First-principles data

Within DFT-PBEsol, the neutral H interstitial in tetragonal Ti₂Te (space group I4/mmm, tetragonal) (27-atom cell, Ti-rich growth conditions) is found to have a formation energy of -0.36 eV.
Within DFT-r2SCAN, a Pd dopant on an Al site in NiAs-type aluminum monophosphide (substitution level 1/24) is found to have a substitution energy of 0.68 eV.
Ge2TeSeS5 (space group Cm) was studied in DFT (LDA) (remark: doubtful: it includes the strain energy of another functional's geometry), where its energy of mixing from Ge2TeSe6 and Ge2TeS6 in the C2/m structure equals 11.63 meV/atom.
Within mBEEF, orthorhombic SrCaSe₃S (space group Aem2, orthorhombic) is found to have a volume of 26.0 Å³/atom.
A P dopant on a N site (site 6 of 6) in monoclinic YTa₃N₆ (space group P2₁/m, monoclinic) (substitution level 1/24) was studied in DFT-r2SCAN, where its substitution energy equals 3.77 eV.
Within DFT (LDA), a Ti dopant on a Sc site (6-fold site) in cubic Sc₂Ir (space group Fd3̄m, cubic) (substitution level 1/16) is found to have a density of states within about 0.4 eV of the Fermi level of 0.840 states/eV per atom.
Within DFT-r2SCAN, orthorhombic SrIrSi₂Ge (space group Fmm2, orthorhombic) is found to have a volume of 18.9 Å³/atom.
Within DFT-r2SCAN, trigonal BaRhBiO₆ (space group P312, trigonal) (remark: doubtful: it includes the strain energy of another functional's geometry) is found to have a formation energy of -1.42 eV/atom.